{"formula": "beta-silicon nitride", "case": "Se(N), charge +2, spin 1/2, on the N site with 3 Si at a mean 1.73 Å, about C3h symmetry, nucleus: N with 3 Si at 1.73 Å, 5.76 Å from the atom with the most spin, mean of 2 alike", "xc": "DD-PBE0 on HSE06 geometries", "a_iso(¹⁴N) [MHz]": 0.72, "nitrogen-14 anisotropic hyperfine parameter (A∥ − a)/2 [MHz]": 0.70, "¹⁴N nuclear quadrupole coupling constant [MHz]": -2.11, "spin density integrated over the atom's Voronoi cell [electrons]": 0.012}
{"formula": "a free-standing (0001) film of 7 cation layers cut from α (corundum, R-3c) Al2O3", "case": "indexed on a 4.8 × 4.8 × 13.0 Å cell, 2×2 cell, bare, doped with 1 In for Al per 78 Å² cell, dopants in the outermost cation layer", "xc": "one-shot HSE06 on r²SCAN+rVV10 orbitals and geometries", "remark": "not checked against measurements; the k-mesh can miss a band edge", "ionisation potential of the dopant-side surface [eV]": 6.80, "ionization energy I of the face farther from the dopants [eV]": 7.31, "EA (surface nearest the dopants) [eV]": 2.55, "χ (surface far from the dopants) [eV]": 3.07, "calculated band gap (counting any surface states) [eV]": 4.2}
{"formula": "amorphous InGaZnO4 with 6.9 OH per nm²", "case": "band of the Si-N stretch of NH bonded to C and Si (mixed with the rock of SiH2 bonded to N and O; one mode per cell) at the reacting site before the step O-SiH2(NHtBu)* + H2O → O-SiH2(OH)* + tBuNH2 (earlier: SiH2(NHtBu)2 binds at O-H and loses NHtBu as tBuNH2), 1.2 nm² cell", "xc": "rev-vdW-DF2", "remark": "one small patch, and a learned potential made the glass", "average bond length for the stretching mode [Å]": 1.758}
{"formula": "zincblende GeSi", "case": "Rh(Si), ordered cell, neutral defect with 1 unpaired spin, defect density 1e20 cm⁻³", "xc": "r²SCAN + T-matrix and Boltzmann transport", "remark": "this method missed its lab check; leaves out scattering by the defect's spin or reorientation; rough, as its electronic state depends on the k-points; the real, disordered material conducts heat much less well", "⟨τph-def⁻¹⟩ at 0.5 THz (IFC perturbation only) [ns⁻¹]": 0.27, "⟨τph-def⁻¹⟩ at 1 THz (IFC perturbation only) [ns⁻¹]": 8.8, "⟨τph-def⁻¹⟩ at 1.5 THz (IFC perturbation only) [ns⁻¹]": 300, "⟨τph-def⁻¹⟩ at 2 THz (IFC perturbation only) [ns⁻¹]": 110, "⟨τph-def⁻¹⟩ at 3 THz (IFC perturbation only) [ns⁻¹]": 84, "⟨τph-def⁻¹⟩ at 4 THz (IFC perturbation only) [ns⁻¹]": 79}
{"formula": "defect complex of an oxygen vacancy and an added hydrogen atom near the a-HfO2/a-Al2O3 heterointerface", "case": "depth in a-Al2O3 = 0.9 Å, relative to interface 1", "xc": "HSE06", "remark": "one site in one model; includes a wider rearrangement of the stack; not checked against measurements", "dissociation energy for release of a free H atom, EF = E_CBM of a-HfO2 [eV]": 3.82}
{"formula": "non-crystalline In-Zn oxide of metal composition In:Zn = 2:1", "case": "In atom (bonded to 6 O; 3.73 Å from the defect) at an O vacancy holding one H (charge -1; as H on metal; the missing O was bonded to 3 In and 1 Zn; nearest metals In at 1.9 Å, In at 2.1 Å, In at 2.6 Å, Zn at 2.7 Å and In at 2.9 Å)", "xc": "HSE06 on r²SCAN geometries", "remark": "such values missed their lab check, which had only other elements; a learned potential made the glass; it may ionize in a larger cell; metals trap two of the electrons, and in HSE06 such forms are almost never as stable as charge +1", "¹¹⁵In NQCC (C_Q) [MHz]": -242}
{"formula": "monoclinic hafnia", "case": "(O(i)–Zr(Hf)) defect complex, charge -1, spin 1/2, about C1 symmetry, nucleus: O with 1 O at 2.03 Å and 3 Hf at 2.08 to 2.20 Å, 2.03 Å from the atom with the most spin", "xc": "DD-PBE0 on HSE06 geometries", "remark": "this charge is never the stable one", "¹⁷O isotropic hyperfine coupling constant [MHz]": -50.7, "electron–nuclear dipolar coupling constant T for ¹⁷O (A∥ = A_iso + 2T) [MHz]": -64.9, "¹⁷O quadrupolar coupling constant CQ [MHz]": -4.14, "spin density integrated over the atom's Voronoi cell [electrons]": 0.384}
{"formula": "cyclo[CH(SiI2)CHCHCHCH]* → cyclo[CH(SiI)CHCHCHCH]* + I* on the Si-terminated C49-TiSi2(021) surface (a < c < b setting)", "xc": "optB88-vdW//rev-vdW-DF2", "remark": "not checked against measurements", "energy of reaction with all species adsorbed separately [eV]": -1.03}
{"formula": "non-crystalline In-Ga oxide of metal composition In:Ga = 1:2", "case": "O atom (bonded to 3 In and 1 Ga at 1.93 to 2.35 Å), defect-free, melt-quenched sample 3", "xc": "HSE06 on r²SCAN geometries", "remark": "such values missed their lab check; a learned potential made the glass; the sign means little, as η is near 1", "oxygen-17 quadrupolar coupling C_Q [MHz]": 1.37}
{"formula": "a free-standing (111) film of 5 cation layers cut from polar orthorhombic (Pca21) ZrO2", "case": "polar axis c, at -1.5% biaxial strain, with 1 × (OH⁻ added on the positive face and H⁺ added on the negative face) per 44 Å² cell", "xc": "LDA on r²SCAN+rVV10 geometries", "remark": "not checked against measurements; the bare film is only metastable", "reaction energy relative to the bare film per pair of charges added to the surfaces, with uptake of H2O (negative if favorable) [eV]": -2.730}
{"formula": "NH3* + O* → NH2* + OH* step on the Si-terminated ZrSi2 (021) surface (cell axes ordered c < a < b)", "xc": "optB88-vdW//rev-vdW-DF2", "remark": "not checked against measurements", "energy of reaction with all species adsorbed separately [eV]": -0.38}
{"formula": "W(110) surface, bare before 14.2 F per nm² were added", "case": "one impact of a neutral 25 eV Ar atom, normal incidence (θ = 0°), target point 0.1 Å from the highest W atom, passing 1.27 Å from F 1.6 Å above the top and 1.48 Å from F 1.6 Å above the top, slab held at 0 K, depth below the uppermost host atom (negative values above it)", "xc": "r²SCAN molecular dynamics", "remark": "one trajectory, not a mean", "total kinetic energy of the slab atoms after 1.2 fs [eV]": 0.00, "total kinetic energy of the slab atoms after 7.1 fs [eV]": 0.00, "total kinetic energy of the slab atoms after 13 fs [eV]": 0.05, "total kinetic energy of the slab atoms after 20.4 fs [eV]": 1.99, "total kinetic energy of the slab atoms after 31.1 fs [eV]": 4.83, "total kinetic energy of the slab atoms after 35.6 fs [eV]": 10.23}
{"formula": "non-crystalline In-Ga oxide of metal composition In:Ga = 2:1", "case": "In atom (bonded to 6 O; to 5 O without the defect; 3.30 Å from the defect) at an O vacancy holding one H (charge +1; as H on metal; the missing O was bonded to 4 In; nearest metals In at 2.0 Å, In at 2.3 Å, In at 2.4 Å, In at 2.5 Å and In at 3.3 Å)", "xc": "HSE06 on r²SCAN geometries", "remark": "such values missed their lab check, which had only other elements; a learned potential made the glass; includes a lasting rearrangement of the glass", "¹¹⁵In NQCC (C_Q) [MHz]": -234}
{"formula": "Si3Ge (P-4m2) with Pb on 12.5% of the Ge sites (1.5×10²¹ cm⁻³)", "case": "ordered alloy, periodic array of neutral dopants, at the undoped r2SCAN lattice, no spin-orbit coupling", "xc": "HSE06 on r²SCAN geometries", "remark": "this method missed its lab check", "calculated Δ(EC − EV) on doping for the host-like band edges [eV]": -0.217}
{"formula": "formation of [Pb(C3H2O4)2(H2O)]²⁻ from [Pb(C3H2O4)(H2O)3] and C3H2O4²⁻ with release of 2 H2O in aqueous solution", "case": "ligand, in any protonation state: malonate", "xc": "r²SCAN-D4/SMD//B3LYP-D4 with 12 explicit outer waters", "remark": "the same calculation in ωB97M-V/SMD missed its lab check; the method's mean absolute error on like measurements is 2.9 log units", "base-10 logarithm of the binding constant K at 25 °C": -1.1}
{"formula": "γ-InSe:Br (R3m) with 2% of Se replaced by Br (3.4 × 10^20 cm^-3)", "case": "bulk layered crystal, charge-neutral dopants in a periodic supercell, site adjacent to 3 In (upper half of its layer in z), lattice of the undoped host from r2SCAN+rVV10, local symmetry 3m, spin-orbit omitted", "xc": "r²SCAN on r²SCAN+rVV10 geometries", "remark": "the same calculation in HSE06 missed its lab check; another form is close in energy, and other methods may prefer it", "rigid-band optical mass m*_opt along c of the undoped crystal at matched electron density [m_e]": 0.295, "optical effective mass for E ⊥ c (pure host, rigid bands, equal electron count) [m_e]": 0.325}
{"formula": "c-silicon", "case": "(Te(Si)–Te(Si)) defect complex, ground-state structure at each charge state q", "xc": "HSE06", "lowest principal elastic dipole moment at charge +1 and EF = Ev (positive sign: defect expands the lattice) [eV]": 13.4, "middle eigenvalue of the elastic dipole tensor, charge state +1, EF at the valence band maximum (positive for lattice expansion) [eV]": 13.4, "most positive principal value of the elastic dipole tensor for charge state +1, Fermi level pinned at the VBM (positive for an expansive defect) [eV]": 17.6}
{"formula": "one F atom on free-standing graphene with a divacancy whose 4 rim atoms are replaced by O", "case": "where it lands", "xc": "r²SCAN+rVV10", "separation from the middle plane of the host sheet [Å]": 1.72, "atoms-in-molecules (Bader) charge of the fluorine atom [e]": -0.62, "site-projected magnetic moment of F inside its PAW sphere [Bohr magnetons]": 0.00, "closest F···C contact distance between guest and sheet [Å]": 1.46, "maximum displacement magnitude u_max among sheet atoms [Å]": 0.40, "net magnetic moment [Bohr magnetons]": 0.00}
{"formula": "reactant complex of the gas-phase reaction MoCp2 + Si(OH)2(OSiH3)2 → MoH(OSi(OH)(OSiH3)2)Cp2", "case": "triplet; second reactant: a molecular model of a geminal silanol; surface modeled: silica", "xc": "ωB97M-V//ωB97X-D3(BJ)", "remark": "not checked against measurements", "ΔH_298 with respect to the isolated reactants [kJ/mol]": -41.2}
{"formula": "trigonal divanadium nitride", "sg": "P-31m", "case": "Mn(i)", "xc": "PBEsol on r²SCAN geometries", "remark": "not checked against measurements", "Mn defect formation energy (reference: elemental bulk Mn) [eV]": 3.72}
{"formula": "SiO2 on the polar faces of 4H-SiC", "case": "Si atom (bonded to 4 C at 1.74 to 1.90 Å; 2.8 Å from the defect's centre; 3.7 Å into the 4H-SiC from the interface at the Si face (0001) of 4H-SiC) at a Si vacancy (charge +1; spin moment 1 μB; 5.8 Å into the 4H-SiC from the interface at the Si face (0001) of 4H-SiC) in a stack", "xc": "PBEsol ΔSCF on HSE06 geometries", "remark": "atoms' shifts narrowly missed their lab check; one small model of the interface; atoms move off their sites; the frozen core made Si's shifts 12% too large in test molecules", "initial-state component of the Si 2p CLS vs. the same atom in the defect-free cell [eV]": 0.62, "final-state contribution to the Si 2p core-level shift relative to the same atom without the defect [eV]": -0.14}
{"formula": "interstitial H near the interface of amorphous La2O3 on amorphous SiO2", "case": "1.6 Å into the amorphous La2O3 from interface 2, bonded to 1 La + 1 O at charge +1, bonded to 4 La at charge -1", "xc": "HSE06", "remark": "one site in one model; the H stays a proton, with its electrons on the stack's own atoms; this method missed its lab check", "A_iso(139La) of the atom with the highest spin population, q = 0 [MHz]": 384.2}
{"formula": "polar orthorhombic (Pca21) Hf0.5Zr0.5O2 with La on 6.25% of the cation sites and Cl on 3.12% of the anion sites", "case": "fully relaxed, single Hf15Zr15La2O62Cl2 SQS", "xc": "r²SCAN+rVV10", "remark": "not checked against measurements", "Hill-averaged bulk modulus [GPa]": 196, "Hill shear modulus, GH [GPa]": 100}
{"formula": "bare InP(110) surface", "case": "etch step CH3Cl(g) → CH3 (on 1 P) + Cl (on 1 In) (CH3Cl breaking its C-Cl bond), 1.47 nm^2 surface supercell", "xc": "ωB97M-V//r²SCAN+rVV10", "remark": "not checked against measurements", "E_ads before reaction (negative = bound) [eV]": -0.61, "reaction energy with the separated reactants as the zero of energy [eV]": -1.81}